Calculated properties

crystal & symmetry & method & bulk modulus [GPa] \\
\hline
tantalum tetraboride (TaB4) & P63/mmc, #194 & SevenNet-l3i5 (machine-learned potential) & 279 \\
LiLaTe2 & R-3m, #166 & SevenNet-l3i5 (machine-learned potential) & 29 \\
yttrium selenide fluoride (YSeF) & P-6m2, #187 & PET-MAD-S 1.6 (machine-learned potential) & 94 \\
MgY2HfO6 & R-3, #148 & MACE-MPA-0 (machine-learned potential) & 101 \\
BeGaAlSe4 & I-4, #82 & PET-OMAD-S (machine-learned potential) & 48 \\
ZrVC & C2/m, #12 & PET-OMAD-S (machine-learned potential) & 156 \\
CsSnGaF6 & P1, #1 & CAM-B3LYP & 18 \\
InAl4As2Sb3 & Cm, #8 & PBEsol & 57 \\